r2SCAN meta-GGA run on amorphous InGaZnO4 of low density (5.24 g/cm³), O atom (bonded to 2 Ga and 1 Zn; 3.79 Å from the defect) at an O vacancy holding two H (charge 0; as two H on metals; the missing O was bonded to 2 Ga and 1 Zn; nearest metals Ga at 1.7 Å, Ga at 1.9 Å, Zn at 3.4 Å, In at 3.9 Å and Ga at 4.1 Å) (remark: not checked against measurements; a learned potential made the glass; with the core hole its sign may differ) finished: O 1s binding energy shift without final-state effects, relative to the O average in the defect-free film = 0.20 eV, initial-state contribution to the O 1s binding energy shift, referenced to the same atom with no defect present = 0.04 eV